Simulation summary

We ran PBEsol on a sheet of WS2 and found that its mean in-plane Young's modulus of the sheet is 148.3 N/m.
When a free-standing 2D crystal of InSe is calculated with PET-OMat-S (machine-learned potential), the mean in-plane Young's modulus of the sheet is 42.97 N/m.
When a free-standing 2D crystal of CdCl<sub>2</sub> is calculated with PBE, the mean in-plane Young's modulus of the sheet is 24.07 N/m.
When a free-standing 2D crystal of GeSSe is calculated with LDA, the mean in-plane Young's modulus of the sheet is 46.04 N/m.
We ran PET-OMat-S (machine-learned potential) on a free-standing 2D crystal of ZrS<sub>2</sub> and found that its mean in-plane Young's modulus of the sheet is 69.37 N/m.
We ran PBEsol on a free-standing 2D crystal of ZrSSe and found that its mean in-plane Young's modulus of the sheet is 68.86 N/m.
We ran PBEsol on a free-standing 2D crystal of InBiPBr and found that its mean in-plane Young's modulus of the sheet is 42.85 N/m.